DFT results

## tantalum digermanide in P3₂12, Vac_Ge×, 27 atoms per supercell
r2SCAN results
density of states within about 0.4 eV of the Fermi energy: 0.312 states/eV per atom

## MnZnGa₂ in P4/mmm, Re_Mn, substituted fraction x = 1/8
r2SCAN results
density of states within about 0.4 eV of the Fermi energy: 0.281 states/eV per atom
spin polarization near E_F: -3.73 %
total magnetization of the cell: 2.105 μ_B
largest on-site spin moment: 3.393 μ_B

## Zr₆FeGa₂ in P6̄2m
r2SCAN results
density of states within about 0.4 eV of the Fermi energy: 1.014 states/eV per atom

## AuAgCu₂ in Pmmm, Ag_Cu×, 32 atoms per supercell
r2SCAN results
density of states within about 0.4 eV of the Fermi energy: 0.259 states/eV per atom

## Sc₂Rh₄Ag₂B in I4/mmm
HISS results
density of states within about 0.4 eV of the Fermi energy: 0.197 states/eV per atom
G_VRH: 64.49 GPa
aggregate Young's modulus Y (VRH): 171.6 GPa
stiffness matrix element C11: 273.7 GPa
stiffness matrix element C12: 74.34 GPa
stiffness matrix element C13: 146.2 GPa

## Ti3AgAl4 in P2/m, neutral Ag vacancy, 32-atom cell
r2SCAN results
density of states within about 0.4 eV of the Fermi energy: 0.699 states/eV per atom

## Ti2RuB2 in P4/mbm, neutral Ti vacancy, 30-atom cell
r²SCAN+SOC results
density of states within about 0.4 eV of the Fermi energy: 0.311 states/eV per atom

## Mn2FeNi in I-4m2, W substituting for Mn (site 1 of 2), 1 in 16
r2SCAN results
density of states within about 0.4 eV of the Fermi energy: 0.806 states/eV per atom
spin polarization near E_F: -49.77 %

## Ta₂Ru₃Co₃ in Pmm2, Ga_Co (site 1 of 2), substituted fraction x = 1/12
HSEsol results
density of states within about 0.4 eV of the Fermi energy: 0.597 states/eV per atom

## La2Ir4CuP3 in P-4m2, As substituting for P (5-fold site), 1 in 9
PBEsol results
density of states within about 0.4 eV of the Fermi energy: 0.424 states/eV per atom

## ε-tungsten hemicarbide, Sc_W, substituted fraction x = 1/18
r²SCAN+SOC results
density of states within about 0.4 eV of the Fermi energy: 0.471 states/eV per atom

## TaRu₅Al₄ in P1̄, Vac_Ru× (next to 6 Al, 6 Ru and 2 Ta), 30 atoms per supercell
HSE06 results
density of states within about 0.4 eV of the Fermi energy: 0.322 states/eV per atom